Simulation summary

At the r²SCAN+rVV10//rev-vdW-DF2 level, the reaction CHNH* → CNH* + H* on Al/Rh-terminated RhAl(110) (remark: the same calculation in rev-vdW-DF2 missed its lab check) shows a barrier height from the adsorbed reactant to the transition state of 1.25 eV.
At the scalar-relativistic LDA level, a pair of neutral B and Tc atoms in vacuum (lowest-energy electronic solution found, head-on encounter, energy as ECM) (remark: not checked against measurements) shows a minimum interatomic separation R_min in a collision at 1000 eV of 0.379 Å and a minimum interatomic separation R_min in a collision at 3000 eV of 0.238 Å.
At the DFT (LDA) level, a bilayer of MoSSe (S-Mo-Se from the bottom) on MoSe2 sliding from AbA BcB to AbA CaC stacking (sites lettered from the bottom, anions in capitals, strained to a common lattice) (remark: not checked against measurements; the LDA lacks long-range dispersion) shows an interlayer binding energy (in AbA BcB stacking) of 13.96 meV/Å².
According to ωB97M-V/SMD//B3LYP-D4, the aqueous cleavage of the Si-H bond of SiH2(SiH3)-H (a cluster model of silicon) by HF2⁻ (3 further explicit waters, etchant at 1 mol/L, associative path) (remark: this method missed its lab check) has a contribution of the gas-phase electronic energy to Δ‡G at T = 25 °C of -23.8 kJ mol⁻¹, a continuum solvation component of the Gibbs free energy barrier at 25 °C of 48.7 kJ mol⁻¹, a ZPE contribution to ΔG‡ at 25 °C of 1.3 kJ mol⁻¹, a thermal enthalpy correction to ΔG‡ (excluding ZPE) at 25 °C of 1.6 kJ mol⁻¹ and an entropic contribution (−TΔS‡) to the Gibbs free energy of activation at 25 °C of 44.6 kJ mol⁻¹.
At the r²SCAN on r²SCAN+rVV10 geometries level, the reaction Si-O + H2O → Si-OH + H-O of one molecule with one Si-O bond in densified amorphous SiO2 (mean over 3 typical bonds) (remark: barely checked against measurements; the glass is a bond-switching model; probably about 0.2 eV too low, to judge by coupled cluster on molecules; at some sites the attacked bond doesn't fully break; includes the molecule's move from another atom, where it may react more easily) shows an Ea (from the molecule's lowest state next to the bond) of 1.67 eV.
According to PBE0-D3(BJ)//ωB97X-D3(BJ), gas-phase ligand exchange between TiBr4 and BCl3 to form TiBr3Cl and BBrCl2 (remark: not checked against measurements) has an enthalpy of reaction at 298 K of 12.2 kJ mol⁻¹.
At the vdW-DF2 level, AlCl3 adsorbed on bare Rh(111) (coverage 1.01 per nm², reacted: split into AlCl2 (on Rh) and Cl (on Rh), 1 Al-Cl bond opened) (remark: the same calculation in r2SCAN+rVV10 missed its lab check; counts from the monomer, though the vapour can be largely dimers; other products may be lower) shows a reactive adsorption energy from the gas (negative if exothermic) of -1.31 eV.
At the ωB97X-D3(BJ) level, gaseous RhCp(N2) (name: (cyclopentadienyl)(dinitrogen)rhodium) (remark: a ground state's spin is unsure) shows a shortest center-to-ligand Rh-C distance of 2.213 Å, a maximum Rh–C distance (central atom to ligand) of 2.319 Å, a Rh–N distance (center to ligand) of 2.014 Å and a Cg–Rh–N angle (Cg = Cp ring centroid) of 141 deg.
At the RPBE//rev-vdW-DF2 level, the reaction IrH(PF3)4(g) + 1/2 Si2Cl6(g) + H2(g) → IrSi(s) + 4 PF3(g) + 3 HCl(g) (remark: this method missed its lab check, putting depositions too far uphill) shows a ΔE_elec of reaction of 2.40 eV, a reaction Gibbs energy at 200 °C with all gaseous species at partial pressures of 1 bar of -1.23 eV, a reaction Gibbs energy at 300 °C with all gaseous species at partial pressures of 1 bar of -1.92 eV and a reaction Gibbs energy at 400 °C with all gaseous species at partial pressures of 1 bar of -2.60 eV.
According to r²SCAN molecular dynamics, one impact of a neutral 35 eV Ar atom on Cl-Si(100)(2×1) with one Si-Cl bond on each dimer atom (incident along the normal, aimed at a point 0.1 Å from the highest atom, which is Cl, on a line that passes 0.10 Å from Cl 1.9 Å above the top and 0.67 Å from Si at the top, slab at 0 K, depths below the host's highest atom, negative above it) (remark: one trajectory, not a mean) has a depth z of the projectile 66 fs into the simulation of -3.32 Å, a depth z of the projectile 105.4 fs into the simulation of -3.75 Å, a depth z of the projectile 147.4 fs into the simulation of -4.24 Å, a depth z of the projectile 189.4 fs into the simulation of -4.75 Å and a depth z of the projectile 228.4 fs into the simulation of -5.23 Å.
At the ωB97M-V//ωB97X-D3(BJ) level, the NH2⁻ + TaO fragmentation channel in DEA to gaseous TaO(NH2) (remark: not checked against measurements; spin-contaminated) shows a thermochemical threshold at 0 K of 3.37 eV.
According to ωB97M-V//ωB97X-D3(BJ), the gas-phase dissociation TeH(SiH3)⁻ → TeH + SiH3⁻ (remark: not checked against measurements) has a 0 K dissociation energy of 1.24 eV.